{"formula": "HfO2/SiO2 on strained Si0.75Ge0.25(001) with the in-plane lattice constant of Si", "case": "O atom (bonded to 1 Si at 1.62 Å and 1 Al at 1.69 Å with an angle of 133°; bonded to the added Al; 0.1 Å into the amorphous SiO2 from the Si0.75Ge0.25/SiO2 interface at the channel's lower face) at a Si dangling bond (backed by two Ge and one O) with Al in place of the Si (charge 0; 0.7 Å into the Si0.75Ge0.25 from the Si0.75Ge0.25/SiO2 interface at the channel's lower face) in a stack", "xc": "r2SCAN ΔSCF on HSE06 geometries", "remark": "atoms' shifts narrowly missed their lab check; one small model of the interface; the alloy is an ordered stand-in", "change in the same atom's O 1s binding energy on introducing the defect [eV]": -0.61}
{"formula": "amorphous HfO2 on amorphous InGa3Zn2O8", "case": "O atom (bonded to 1 H at 0.96 Å, 1 Ga at 1.85 Å and 1 In at 2.34 Å; bonded to the added H; 3.4 Å into the amorphous InGa3Zn2O8 from the interface) at C on O's site with added H (charge +7; 2.9 Å into the amorphous InGa3Zn2O8 from the interface) in a stack", "xc": "PBEsol ΔSCF on HSE06 geometries", "remark": "atoms' shifts narrowly missed their lab check; one small model of the interface; includes a wider rearrangement of the stack; an unsure alignment; atoms move off their sites", "change in the same atom's O 1s binding energy on introducing the defect [eV]": 2.46, "initial-state part of the defect-induced O 1s BE shift (same atom, with vs. without the defect) [eV]": 1.52, "screening part of the defect-induced O 1s core-level shift (same atom, with vs. without the defect) [eV]": 0.94}